According to PBEsol on HSE06 geometries, the Hf-Ti pair (Hf_Al–Ti_Al) in wurtzite aluminum nitride in P6₃mc (charge 0, spin 1, about C1 symmetry, nucleus: Al with 4 N at 1.86 to 1.91 Å, 3.2 Å from the atom with the most spin) (remark: the isotropic part lacks core polarization) has a ²⁷Al isotropic hyperfine coupling constant of 10.4 MHz and a b(²⁷Al) = (A∥ − A_iso)/2 of 0.75 MHz.

According to hybrid DFT (HSE06), the Ca-N pair (Ca_Al–N_O) in sapphire (alumina) (charge +1, spin 1/2, about C1 symmetry, nucleus: Al with 4 O at 1.75 to 2.13 Å and 1 N at 1.88 Å, 1.88 Å from the atom with the most spin) (remark: this charge is never the stable one; the isotropic part lacks core polarization) has a ²⁷Al isotropic hyperfine coupling constant of -5.39 MHz and a b(²⁷Al) = (A∥ − A_iso)/2 of 2.34 MHz.